We ran r²SCAN on monoclinic La2Sc4P2S (Cm) and found that its density is 4.383 g/cm³, its mean distance to the nearest neighbour is 2.687 Å, its lattice constant a is 12.47 Å, its lattice constant b is 3.795 Å, its lattice constant c is 8.841 Å and its β of the conventional cell is 92.29 °.
When hexagonal CdAl2HfO6 (P-6m2) is calculated with r²SCAN, the density is 5.955 g/cm³, the mean distance to the nearest neighbour is 1.988 Å, the lattice constant a is 3.351 Å, the lattice constant c is 12.64 Å and the mean distance from the Al site to its 6 nearest neighbours is 2.133 Å.
When orthorhombic MoSnSe4 (Imm2) is calculated with r2SCAN+rVV10, the density is 5.981 g/cm³, the mean distance to the nearest neighbour is 2.606 Å, the lattice constant a is 3.671 Å, the lattice constant b is 5.383 Å, the lattice constant c is 14.91 Å and the mean distance from the Mo site to its 8 nearest neighbours is 2.699 Å.
When monoclinic SnTa2Te5Se (Cm) is calculated with r2SCAN+rVV10, the density is 7.743 g/cm³, the mean distance to the nearest neighbour is 2.792 Å, the lattice constant a is 13.49 Å, the lattice constant b is 3.533 Å, the lattice constant c is 11.49 Å and the β of the conventional cell is 110.2 °.
We ran r2SCAN+rVV10 on monoclinic Sn4H8N2S2 (C2/c) and found that its density is 3.654 g/cm³, its mean distance to the nearest neighbour is 1.769 Å, its lattice constant a is 14.27 Å, its lattice constant b is 5.559 Å, its lattice constant c is 13.34 Å and its β of the conventional cell is 98.90 °.
We ran HSE on cubic NaBaZnBi (F-43m) and found that its density is 5.477 g/cm³, its mean distance to the nearest neighbour is 3.498 Å, its lattice constant a is 8.078 Å and its mean distance from the Zn site to its 8 nearest neighbours is 3.498 Å.
When Mn5Pt2PdNi2 (P4/mmm) is calculated with GGA-PBEsol, the density is 11.05 g/cm³, the mean distance to the nearest neighbour is 2.568 Å, the lattice constant a is 2.853 Å, the lattice constant c is 16.41 Å and the mean distance from the Mn site to its 12 nearest neighbours is 2.686 Å.
When orthorhombic WMo2CrC4 (Imm2) (Imm2 site ordering, fraction of unlike pairs = 44%) is calculated with r²SCAN, the density is 9.950 g/cm³, the mean distance to the nearest neighbour is 2.136 Å, the lattice constant a is 5.557 Å, the lattice constant b is 5.757 Å and the lattice constant c is 9.928 Å.
When rhombohedral GaBiSe2 (R-3m) is calculated with r²SCAN, the density is 6.880 g/cm³, the mean distance to the nearest neighbour is 2.976 Å, the lattice constant a is 4.211 Å, the lattice constant c is 20.59 Å and the mean distance from the Se site to its 6 nearest neighbours is 2.976 Å.
We ran HSE on tetragonal Cs2InI5 (P4/mmm) and found that its density is 3.993 g/cm³, its mean distance to the nearest neighbour is 3.227 Å, its lattice constant a is 8.405 Å, its lattice constant c is 5.977 Å and its mean distance from the I site to its first shell of neighbours is 2.919 Å.
When hexagonal SnNbMo2S8 (P-6m2) is calculated with r2SCAN+D3(BJ), the density is 4.726 g/cm³, the mean distance to the nearest neighbour is 2.464 Å, the lattice constant a is 3.314 Å, the lattice constant c is 24.38 Å and the mean distance from the Sn site to its 6 nearest neighbours is 2.517 Å.
When monoclinic AgMgPS2O2 (C2) is calculated with HSE, the density is 3.218 g/cm³, the mean distance to the nearest neighbour is 1.874 Å, the lattice constant a is 7.620 Å, the lattice constant b is 8.554 Å, the lattice constant c is 5.336 Å and the β of the conventional cell is 129.7 °.
When tetragonal HfMn2Ag3 (P4/mmm) is calculated with GGA-PBEsol, the density is 10.34 g/cm³, the mean distance to the nearest neighbour is 2.794 Å, the lattice constant a is 2.849 Å, the lattice constant c is 12.11 Å and the mean distance from the Ag site to its first shell of neighbours is 2.951 Å.
We ran r²SCAN on orthorhombic Ta5Ga6 (Cmmm) and found that its density is 12.36 g/cm³, its mean distance to the nearest neighbour is 2.626 Å, its lattice constant a is 4.459 Å, its lattice constant b is 27.96 Å, its lattice constant c is 2.850 Å and its mean distance from the Ta site to its first shell of neighbours is 2.909 Å.
When tetragonal Hg2Be2S3Te (P4mm) is calculated with r²SCAN, the density is 6.478 g/cm³, the mean distance to the nearest neighbour is 2.387 Å, the lattice constant a is 3.236 Å, the lattice constant c is 15.74 Å and the mean distance from the Be site to its first shell of neighbours is 2.378 Å.
When tetragonal Cs2RhBr5 (P4/mmm) is calculated with r²SCAN, the density is 4.213 g/cm³, the mean distance to the nearest neighbour is 2.824 Å, the lattice constant a is 7.658 Å, the lattice constant c is 5.163 Å and the mean distance from the Br site to its first shell of neighbours is 2.529 Å.